Calculated properties

[r2SCAN] near-interface regular Zn–O bond, a-Al2O3 on a-InGa3Zn2O8, 0.5 Å into the amorphous InGa3Zn2O8 from interface 2, total charge 0, reaction: among the atoms of Zn-O + H2O, a step that breaks O-Al, Al-O and O-H and forms In-O, O-Al and O-H (remark: one path at one site in one model; a more direct path may be much lower; not checked against measurements): energy of the transition state relative to the neutral site alone and H2O in the gas = 0.56 eV
[r2SCAN+rVV10] non-defective In–O linkage near the a-SiO2/a-InGaZnO4 heterointerface (model 2), 0.4 Å into the amorphous SiO2 from interface 1, total charge 0, reaction: In-O + H2O → In-OH + H-O (remark: one path at one site in one model; the bonds that change differ from those named; an end point may not be fully relaxed; not checked against measurements): energy of the transition state relative to the neutral site alone and H2O in the gas = 1.47 eV
[r2SCAN] near-interface regular Si–O bond, a-La2O3 on a-SiO2, 2.7 Å into the amorphous SiO2 from interface 1, total charge 0, reaction: Si-O + H2O → Si-OH + H-O (remark: one path at one site in one model; more than one step, with one saddle converged; not checked against measurements): energy of the transition state relative to the neutral site alone and H2O in the gas = 0.74 eV
[HISS] near-interface regular Hf–O bond, a-HfO2 on a-SiO2, 2.1 Å into the amorphous HfO2 from interface 1, total charge 0, reaction: among the atoms of Hf-O + H2O, a step that breaks Hf-O, Hf-O, Hf-O and O-H and forms Hf-O, Hf-O, Hf-O, Hf-O, Hf-O and O-H (remark: one path at one site in one model; a more direct path may be much lower; not checked against measurements): energy of the transition state relative to the neutral site alone and H2O in the gas = 2.26 eV
[RPBE] regular As-As bond near the Al2O3/As-terminated GaAs(001) interface, 1.0 Å into the GaAs from interface 1, the upper As-terminated (001) face of GaAs against Al2O3, total charge 0, reaction: As-As + H2O → As-OH + H-As (remark: one path at one site in one model; an end point may not be fully relaxed; more than one step, with one saddle converged; not checked against measurements): energy of the transition state relative to the neutral site alone and H2O in the gas = 2.01 eV
[HISS] regular Al-O bond near the interface of Al2O3 on As-terminated In0.5Ga0.5As(001), 1.0 Å into the amorphous Al2O3 from interface 1, the upper As-terminated (001) face of In0.5Ga0.5As against Al2O3, total charge 0, reaction: Al-O + H2O → Al-OH + H-O (remark: one path at one site in one model; the bonds that change differ from those named; not checked against measurements): energy of the transition state relative to the neutral site alone and H2O in the gas = 1.56 eV, energy of the final state relative to the neutral site alone and H2O in the gas = -1.34 eV
[r2SCAN+rVV10] a regular Al-O bond near the interface of Al2O3 on Al0.25Ga0.75N(0001), 1.6 Å into the amorphous Al2O3 from interface 1, the Ga face, (0001), of Al0.25Ga0.75N against Al2O3, total charge 0, reaction: among the atoms of Al-O + H2O, a step that breaks Ga-O, O-Al, O-Al, Al-O and O-H and forms Ga-O, Al-O, O-H, O-Al, Al-O, Al-O and Al-O (remark: one path at one site in one model; a more direct path may be much lower; more than one step, with one saddle converged; not checked against measurements): energy of the transition state relative to the neutral site alone and H2O in the gas = 1.73 eV
[r2SCAN+rVV10] O vacancy close to the o-Hf0.5Zr0.5O2(100)/a-SiO2 heterointerface, 5.0 Å into the amorphous SiO2 from interface 1, total charge 0, reaction: Si-Si + H2O → Si-OH + H-Si (remark: one path at one site in one model; may include a change elsewhere in the stack; not checked against measurements): energy of the transition state relative to the neutral site alone and H2O in the gas = 0.66 eV
[r2SCAN+rVV10] regular Si-N bond near the interface of nitrided SiO2 on 4H-SiC(11-20), 0.8 Å into the 4H-SiC from interface 1, total charge 0, reaction: among the atoms of Si-N + H2O, a step that breaks Si-O and O-H and forms Si-O, Si-O and N-H (remark: one path at one site in one model; a more direct path may be much lower; not checked against measurements): energy of the transition state relative to the neutral site alone and H2O in the gas = 1.63 eV
[r2SCAN+rVV10] regular Si-O bond near the interface of SiO2 on Si(001), 0.7 Å into the amorphous SiO2 from interface 1, total charge 0, reaction: among the atoms of Si-O + H2O, a step that breaks O-H and forms Si-O and O-H (remark: one path at one site in one model; a more direct path may be much lower; not checked against measurements): energy of the transition state relative to the neutral site alone and H2O in the gas = 1.08 eV
[r2SCAN+rVV10] regular near-interface Si–Si bond in SiO2/Si0.75Ge0.25(001) (Si0.75Ge0.25 pseudomorphic to Si), 1.6 Å into the Si0.75Ge0.25 from interface 1, total charge 0, reaction: among the atoms of Si-Si + H2O, a step that breaks Si-Si and O-H and forms Si-O, Si-H and Si-O (remark: one path at one site in one model; a more direct path may be much lower; not checked against measurements): energy of the transition state relative to the neutral site alone and H2O in the gas = 1.80 eV
[HSE06] regular Si-N bond near the interface of Si3N4 on the polar faces of GaN, 1.1 Å into the amorphous Si3N4 from interface 2, the N face, (000-1), of GaN against Si3N4, total charge 0, reaction: Si-N + H2O → Si-OH + H-N (remark: one path at one site in one model; the bonds that change differ from those named; an end point may not be fully relaxed; may include a change elsewhere in the stack; a higher saddle may be missing; more than one step, with one saddle converged; not checked against measurements): energy of the transition state relative to the neutral site alone and H2O in the gas = 1.64 eV